Within ωB97M-V//ωB97X-D3(BJ), the gas-phase dissociative ionization e⁻ + SnEtCl2 → SnCl2 + C2H5⁺ + 2 e⁻ (remark: not checked against measurements) is found to have a thermochemical threshold energy at 0 K of 8.86 eV.
Within DLPNO-CCSD(T)/CBS//B3LYP-D4 plus ωB97M-V/SMD solvation, HF attack on the [BF(OH)2-OH]⁻ ion in water with cleavage of its B-O bond (explicit solvation by 3 extra waters, 1 molar etchant, dissociative channel) (remark: this method missed its lab check; the change with temperature is unreliable) is found to have a log10 of the Eyring rate per bond in s⁻¹ (80 °C, 1 mol/L of etchant) of 6.8.
Within HSE06 on r2SCAN geometries, a Ga atom (bonded to 4 O at 1.81 to 1.88 Å) (the higher in coupling of 2 such) in non-crystalline In–Ga–Zn oxide with [In]:[Ga]:[Zn] = 1:3:2 (pristine, quenched model 7) (remark: such values missed their lab check; a learned potential made the glass) is found to have a quadrupole coupling C_Q of ⁷¹Ga of -11.5 MHz.
polar orthorhombic HfO2 (No. 29) with Sr on 6.25% of cation sites, filling adjacent cation planes perpendicular to the b axis one after another, and compensating vacancies on 3.12% of O sites (mechanically free, Hf30Sr2O62 cell, homogeneous polarization reversal along the pathway through the tetragonal polymorph) was studied in DFT (r2SCAN) (remark: the same calculation in r2SCAN+rVV10 missed its lab check; the tetragonal structure is no minimum here, so the path may pass by others; real films switch at far lower fields), where its intrinsic coercive field from the path's steepest slope (forward) equals 18.4 MV/cm and its intrinsic coercive field from the path's steepest slope (backward) equals 11.3 MV/cm.
Within PBEsol ΔSCF on HSE06 geometries, an O atom (bonded to 2 Si at 1.63 to 1.64 Å with an angle of 133°; 5.0 Å into the amorphous SiO2 from the interface at the Si face (0001) of 4H-SiC) in a stack of SiO2/4H-SiC (polar faces, model 4) (remark: atoms' shifts narrowly missed their lab check; one small model of the interface) is found to have a core-level O 1s binding-energy shift (relative to the mean line inside the amorphous SiO2) of -0.10 eV, an initial-state part of the O 1s shift (relative to the mean line inside the amorphous SiO2) of -0.05 eV and a final-state (screening) part of the O 1s shift (relative to the mean line inside the amorphous SiO2) of -0.05 eV.
H transfer to the surface (SiHCl3* → SiCl3* + H*) on the Si-terminated (112) slab of tetragonal MoSi2 with a preadsorbed O layer of 12.1 atoms nm⁻² (A = 1.24 nm²) was studied in optB88-vdW//rev-vdW-DF2 (remark: the same calculation in rev-vdW-DF2 missed its lab check on clean surfaces' barriers; the surface itself rearranges; the layer rearranges into a lower form than its reference; the layer has a lower arrangement that the search missed; may include a further rebuilding of the surface; only an estimate, as no saddle converged), where its reverse activation barrier from the separately adsorbed products equals 1.23 eV.
V_O in a-In-Ga-O (In:Ga = 1:1) (independent structural model 7 with 180 atoms) was studied in DFT (r2SCAN) (remark: a learned potential made the glass; not checked against measurements; corrected for the glass's own relaxation), where its long-range migration barrier from the deepest site (charge +2) equals 1.33 eV.
Within RPBE//rev-vdW-DF2, NH2 on O/Ir(111) at an O precoverage of 7.8 atoms/nm² (A = 1.03 nm²) (remark: the same calculation in rev-vdW-DF2 missed its lab check on clean surfaces) is found to have a formation energy (against NH3(g) and H2(g)) of 0.97 eV and a change in adsorption energy from the clean surface (positive if weaker) of 0.89 eV.
a free pair of neutral silver and cesium atoms (lowest-lying state found, measured from the free-atom dissociation limit) was studied in scalar-relativistic CCSD(T) (remark: not checked against measurements), where its interaction energy (1.6 Å apart) equals 22.50 eV, its interaction energy (1.8 Å apart) equals 9.837 eV, its interaction energy (2 Å apart) equals 4.038 eV, its interaction energy (2.2 Å apart) equals 1.279 eV, its interaction energy (2.4 Å apart) equals -0.120 eV and its interaction energy (2.6 Å apart) equals -0.874 eV.
An ordered monolayer of the carboxylic acid C13H26O2 (R-COOH → RCOO* + ½ H2, R = dodecyl) on unmodified copper (111) (Γ = 5.21 molecules nm⁻², 2/cell) was studied in rev-vdW-DF2, where its number of gauche bonds in the tails equals 0 per cell, its mean number of bonds to the surface equals 2 per molecule and its mean bond length from the molecule's O to the surface's Cu equals 2.01 Å.
gaseous SnF2Br2 (name: dibromodifluorotin) was studied in PBE0-D3(BJ)//ωB97X-D3(BJ) (remark: not checked against measurements), where its vertical ionization energy equals 11.31 eV, its adiabatic ionization energy equals 10.95 eV, its vertical electron affinity equals 1.54 eV, its adiabatic electron affinity equals 2.69 eV and its anion vertical detachment energy equals 3.74 eV.
Within ωB97M-V//ωB97X-D3(BJ), gaseous Co(SiCl3)(CO) (name: carbonyl(trichlorosilyl)cobalt) (remark: spin-contaminated) is found to have a change in the cation's energy on relaxing from the neutral's geometry (the cation is rearranged) of -1.57 eV and a change in the anion's energy on relaxing from the neutral's geometry of -0.44 eV.